DFT results

formula & case & theory & remark & stable charge with the Fermi level at the VBM of GaN [e] & stable charge with the Fermi level at the CBM of GaN [e] \\
\hline
a Ga vacancy near the interface of SiO2 on GaN(1-100) & 6.2 Å into the GaN from interface 2, at a site bonded to 4 N & HISS & one site in one model; shallow levels aren't counted; the defect moves or rebonds away from this site; a broken-symmetry spin state & 3 & -3 \\